Computed values

| compound | case | functional | remark | result |
|---|---|---|---|---|
| amorphous phase of In-Ga-Zn-O with 2:1:2 cation stoichiometry | O atom (bonded to 2 In and 1 Zn at 1.93 to 2.11 Å), defect-free, quenched sample 6 | r²SCAN with semicore states | such values missed their lab check; a learned potential made the glass | ¹⁷O quadrupole coupling constant (C_Q) 6.02 MHz |
| Ir(acac)3(ads) → Ir(CH3C(O)CC(CH3)O)(acac)2(ads) + H(ads) on C2H5-precovered Ir(111) (3.1 C2H5/nm²) | 1.61 nm² cell, acac: acetylacetonate | harmonic transition-state theory on optB88-vdW//rev-vdW-DF2 | the same calculation in rev-vdW-DF2 missed its lab check on clean surfaces' barriers; the barrier may be too high, as the path starts above the reactants' lowest state; any barrier to entering the layer is left out; may be too fast, as any rise to the separated fragments isn't counted | common logarithm of the reaction probability per surface collision from the gas phase at 300 °C, layer blocking not included -3.5 |
| InAs (F-43m) with F on 3.12% of the As sites (5.6×10²⁰ cm⁻³) | periodic array of neutral dopants, at the undoped r2SCAN+rVV10 lattice, site symmetry mm2, no spin-orbit coupling | LAK on r²SCAN geometries | not checked against measurements | ΔEC on doping, lowest sublevel of the split edge -1.368 eV; spectral weight of the lowest level of the split conduction band edge 11 %; shift with doping of the next-to-lowest level of the split conduction band minimum (CBM) 0.246 eV; spectral weight of the second-lowest level of the split conduction band edge 76 % |
| Sn diffusion along the coincidence interface of Cu(111) with C-terminated 3C-SiC(-1-1-1) | matched at 13:9 surface cells, rotated by 13.9°, SiC strained by -1.4% and -1.4% | PBEsol | the same calculation in r2SCAN missed its lab check; an idealized interface | migration energy of the Sn–vacancy pair on Cu sites along [-101] 1.17 eV; migration energy of the Sn–vacancy pair on Cu sites along [1-21] 1.17 eV |